Ti3VC2P2 (P3m1)
functional: TM
electronic density of states near the Fermi level (within about 0.4 eV): 0.463 states/eV per atom

ordered CdSn₀.₅Ge₀.₅As₂ (#40)
functional: DFT (PBEsol)
electronic density of states near the Fermi level (within about 0.4 eV): 0.212 states/eV per atom

SbSeBr (P3m1), P3m1 order with 12% unlike pairs
functional: rSCAN
electronic density of states near the Fermi level (within about 0.4 eV): 0.386 states/eV per atom

HfNbCrN3 (C2)
functional: HSE06 hybrid DFT
electronic density of states near the Fermi level (within about 0.4 eV): 0.281 states/eV per atom
spin polarisation in the vicinity of the Fermi level: 12.49 %
largest on-site spin moment: 2.842 μ_B

AgFe2GaTe4 (Aem2)
functional: DFT (PBEsol)
remark: not the ground state
electronic density of states near the Fermi level (within about 0.4 eV): 0.965 states/eV per atom
spin polarisation in the vicinity of the Fermi level: -52.66 %
largest on-site spin moment: 2.864 μ_B
energy relative to the ordered I4̄2m structure: 5.807 meV atom⁻¹

MgCdCu3Al (P63mc)
functional: PBEsol+D3
electronic density of states near the Fermi level (within about 0.4 eV): 0.203 states/eV per atom

ordered Hf₀.₂₅Zr₀.₅Ti₀.₂₅N (#69)
functional: r2SCAN+SOC
electronic density of states near the Fermi level (within about 0.4 eV): 0.355 states/eV per atom

HfV₈Mo₂W (#156), 2.5 GPa
functional: optPBE-vdW
electronic density of states near the Fermi level (within about 0.4 eV): 0.826 states/eV per atom